When an O atom (bonded to C, and to Ir of the surface) of intact adsorbed acetone on bare Ir(111) (coverage 0.98 per nm²) is calculated with r2SCAN+rVV10, the bond length O-C is 1.24 Å, the bond length O-Ir (to the surface) is 2.13 Å and the height above the adsorbate-free surface's top heavy atom is 2.2 Å.
We ran r2SCAN+rVV10 on an O atom (in C6H15O3Si; bonded to C and Si, and to Al of the surface) of reacted Si(OEt)4 (split into C6H15O3Si (on Al and Ru) and C2H5O (on Al and Ru)) on clean RuAl(110) (coverage 1.00 per nm²) (remark: other products may be lower) and found that its bond length O-C is 1.44 Å, its bond length O-Si is 1.72 Å, its bond length O-Al (to the surface) is 2.02 Å and its height above the adsorbate-free surface's top heavy atom is 2.1 Å.
When an O atom (in C5O5W; bonded to C; one of 3 alike) of reacted W(CO)6 (split into C5O5W (on Ru) and CO (on Ru)) on 0.25 ML O(hcp)/Ru(0001)-(2×2) (coverage 0.99 per nm²) is calculated with r2SCAN+rVV10 (remark: other products may be lower), the bond length O-C is 1.14 Å and the height above the adsorbate-free surface's top heavy atom is 3.1 Å.
When an O atom (bonded to C, and to Al of the surface) of intact adsorbed acetone on amorphous Al$_2$O$_3$ with 7.2 OH groups/nm² (coverage 0.90 per nm²) is calculated with r2SCAN+rVV10 (remark: one small patch, and a learned potential made the glass; the surface is metastable, as it has a lower form), the bond length O-C is 1.24 Å, the bond length O-Al (to the surface) is 1.95 Å and the height above the adsorbate-free surface's top heavy atom is -0.1 Å.
We ran r2SCAN+rVV10 on an O atom (bonded to C, and to Hf of the surface) of intact adsorbed tBuCOOH on hydroxylated ($\bar{1}$11) face of monoclinic-phase HfO$_2$ bearing 2.3 terminal and 2.3 bridging OH groups per square nanometer (coverage 0.76 per nm²) (remark: at best metastable, as a reacted form is lower) and found that its bond length O-C is 1.25 Å, its bond length O-Hf (to the surface) is 2.21 Å and its height above the adsorbate-free surface's top heavy atom is 0.4 Å.
We ran r2SCAN+rVV10 on an O atom (in CH3O; bonded to C, and to Ga of the surface) of reacted MeOH (split into CH3O (on Ga) and H (on N)) on clean GaN(10$\bar{1}$0) (coverage 1.01 per nm²) (remark: other products may be lower) and found that its bond length O-C is 1.41 Å, its bond length O-Ga (to the surface) is 1.80 Å and its height above the adsorbate-free surface's top heavy atom is 1.9 Å.
When an O atom (in C4H12HfO4; bonded to C and Hf, and to Si of the surface; one of 2 alike) of reacted Hf(OMe)4 (turned into C4H12Cl2HfO4 (with Cl2 from the slab, on Si)) on silicon (100) surface in the 2×1 reconstruction with one chlorine atom bonded to each dimer atom (coverage 0.85 per nm²) is calculated with r2SCAN+rVV10 (remark: other products may be lower), the bond length O-C is 1.46 Å, the bond length O-Hf is 2.41 Å, the bond length O-Si (to the surface) is 1.69 Å and the height above the adsorbate-free surface's top heavy atom is -0.2 Å.
We ran r2SCAN+rVV10 on an O atom (bonded to C, and to Zn of the surface) of intact adsorbed acetic acid on clean amorphous InGaZnO$_4$ surface (coverage 0.86 per nm²) (remark: one small patch, and a learned potential made the glass; at best metastable, as a reacted form is lower) and found that its bond length O-C is 1.26 Å, its bond length O-Zn (to the surface) is 1.99 Å and its height above the adsorbate-free surface's top heavy atom is 0.2 Å.
When an O atom (bonded to C, and to Rh of the surface) of intact adsorbed HCOOH on pristine Rh(111) (coverage 1.01 per nm²) is calculated with r2SCAN+rVV10 (remark: at best metastable, as a reacted form is lower), the bond length O-C is 1.23 Å, the bond length O-Rh (to the surface) is 2.13 Å and the height above the adsorbate-free surface's top heavy atom is 2.2 Å.
We ran r2SCAN+rVV10 on an O atom (bonded to C, and to Al of the surface) of intact adsorbed EtCOOH on clean NiAl(110) (coverage 1.08 per nm²) and found that its bond length O-C is 1.24 Å, its bond length O-Al (to the surface) is 1.92 Å and its height above the adsorbate-free surface's top heavy atom is 2.1 Å.
We ran HSE06 at r2SCAN's lattice on As substituting for Si adjacent to interstitial O (As$_{Si}$–O$_{i}$) in 4H-carborundum (P6$_3$mc) (4H polytype, charge +1, C1 symmetry) and found that its bond length O-C (at the defect) is 1.371 Å.
We ran r2SCAN+rVV10 on an O atom (bonded to C, and to Si and Ti of the surface) of intact adsorbed acetic acid on pristine C54 TiSi$_2$(001) (coverage 0.64 per nm²) (remark: the thin slab distorts; the surface is metastable, as it has a lower form) and found that its bond length O-C is 1.42 Å, its bond length O-Si (to the surface) is 1.83 Å, its bond length O-Ti (to the surface) is 2.29 Å and its height above the adsorbate-free surface's top heavy atom is 1.5 Å.
When an O atom (bonded to C, and to Si of the surface) of intact adsorbed acetic acid on dried amorphous SiO2, with strained, exposed Si and 1.4 free OH per nm² (coverage 0.69 per nm²) is calculated with r2SCAN+rVV10 (remark: one small patch, and a learned potential made the glass; the surface is metastable, as it has a lower form; at best metastable, as a reacted form is lower), the bond length O-C is 1.27 Å, the bond length O-Si (to the surface) is 1.79 Å and the height above the adsorbate-free surface's top heavy atom is 0.1 Å.
We ran r2SCAN+rVV10 on an O atom (in C4H10AlO; bonded to C and Al, and to Si of the surface) of reacted AlMe2(OiPr) (split into C4H10AlO (on Ni and Si) and CH3 (on Si)) on pristine (010) facet of Pnma NiSi (smallest lattice constant b) (coverage 0.44 per nm²) (remark: the thin slab distorts; the surface is metastable, as it has a lower form; other products may be lower) and found that its bond length O-C is 1.49 Å, its bond length O-Al is 1.94 Å, its bond length O-Si (to the surface) is 1.76 Å and its height above the adsorbate-free surface's top heavy atom is 1.6 Å.
We ran r2SCAN+rVV10 on an O atom (bonded to C, and to 3 W of the surface) of intact adsorbed acetone on pristine W(110) (coverage 0.88 per nm²) and found that its bond length O-C is 1.50 Å, its shortest bond length O-W (to the surface) is 2.12 Å, its longest bond length O-W (to the surface) is 2.34 Å and its height above the adsorbate-free surface's top heavy atom is 1.4 Å.
We ran r2SCAN+rVV10 on an O atom (in C5MoO5; bonded to C; one of 2 alike) of the adsorbed product of the step Mo(CO)6 → Mo(CO)5* + CO* on pristine Mo(110) (coverage 0.89 per nm²) (remark: the product may have lower forms) and found that its bond length O-C is 1.14 Å and its height above the adsorbate-free surface's top heavy atom is 3.8 Å.
When an O atom (in C4H10AlO; bonded to C and Al, and to Si of the surface) of reacted AlMe2(OiPr) (split into C4H10AlO (on Co and Si) and CH3 (on Si)) on (111)-oriented CoSi$_2$ with a bare surface ending in the atomic planes Si, Co, Si (coverage 0.91 per nm²) is calculated with r2SCAN+rVV10 (remark: other products may be lower), the bond length O-C is 1.49 Å, the bond length O-Al is 1.86 Å, the bond length O-Si (to the surface) is 1.79 Å and the height above the adsorbate-free surface's top heavy atom is 1.7 Å.
When an O atom (bonded to C; one of 6 alike) of gaseous dicobalt hexacarbonyl tert-butylacetylene (CCTBA) (isolated molecule) is calculated with r2SCAN+rVV10, the bond length O-C is 1.14 Å.
We ran r2SCAN+rVV10 on an O atom (bonded to C and Si; one of 2 alike) of gaseous diethoxy(methyl)silane (SiHMe(OEt)2) (isolated molecule) and found that its bond length O-C is 1.43 Å and its bond length O-Si is 1.64 Å.
We ran r2SCAN+rVV10 on an O atom (in C2H5O; bonded to C, and to Zn of the surface; accepting 2 H bonds from O) of reacted EtOH (split into C2H5O (on Zn) and H (on O)) on hydroxyl-covered wurtzite-type ZnO(0001) bearing 5.6 bridge-bonded OH groups per square nanometer (coverage 0.92 per nm²) (remark: the slab has an unscreened polarization field; other products may be lower) and found that its bond length O-C is 1.40 Å, its bond length O-Zn (to the surface) is 1.96 Å, its shortest hydrogen-bond length from H to its acceptor (accepted from O) is 1.52 Å and its height above the adsorbate-free surface's top heavy atom is 0.7 Å.
We ran r2SCAN+rVV10 on an O atom (bonded to C and Rh; one of 6 alike) of gaseous tris(acetylacetonato)rhodium (Rh(acac)3) (isolated molecule) and found that its bond length O-C is 1.27 Å and its bond length O-Rh is 2.00 Å.
When an O atom (in C5O5W; bonded to C; one of 3 alike) of reacted W(CO)6 (split into C5O5W (on Co) and CO (on Co)) on bare Co(0001) (coverage 1.19 per nm²) is calculated with r2SCAN+rVV10 (remark: other products may be lower), the bond length O-C is 1.15 Å and the height above the adsorbate-free surface's top heavy atom is 3.6 Å.
When an O atom (in C2F3O2; bonded to C; accepting 2 H bonds from O) of reacted CF3COOH (split into C2F3O2 (on Zr) and H (on O)) on OH-terminated m-ZrO$_2$($\bar{1}$11) (4.5 bridging OH nm⁻²) (coverage 0.75 per nm²) is calculated with r2SCAN+rVV10 (remark: other products may be lower), the bond length O-C is 1.23 Å, the shortest hydrogen-bond length from H to its acceptor (accepted from O) is 1.79 Å and the height above the adsorbate-free surface's top heavy atom is 1.5 Å.
We ran r2SCAN+rVV10 on an O atom (in C2H3O2; bonded to C, and to 2 La of the surface; one of 2 alike) of reacted acetic acid (split into C2H3O2 (on La) and H (on O)) on bare (0001)-oriented slab of hexagonal La$_2$O$_3$ (coverage 0.83 per nm²) (remark: other products may be lower) and found that its bond length O-C is 1.27 Å, its shortest bond length O-La (to the surface) is 2.69 Å, its longest bond length O-La (to the surface) is 2.86 Å and its height above the adsorbate-free surface's top heavy atom is 1.4 Å.